## orthorhombic AlInN2(010) [wurtzite (10-10)] on top of hexagonal zinc oxide (10-10)
r²SCAN+rVV10 results
ideal work of separation: 3.25 J/m^2
minimum interfacial distance: 1.98 Å
interfacial dipole shift: -0.510 eV

## Pm-3m YZn(110) on I-42d CaGeN2(110), fit 3
r²SCAN+rVV10 results
remark: this method failed a lab check: work of separation
ideal work of separation: 2.14 J/m^2

## cubic actinium dihydride (111) on top of cubic gallium arsenide (111)B, lattice match 2
r²SCAN+rVV10 results
remark: this method failed a lab check: work of separation
ideal work of separation: 2.06 J/m^2

## trigonal lanthanum oxide (0001) on top of cubic lead titanate (100)
r²SCAN+rVV10 results
ideal work of separation: 1.31 J/m^2
minimum interfacial distance: 1.87 Å
interfacial dipole shift: -0.293 eV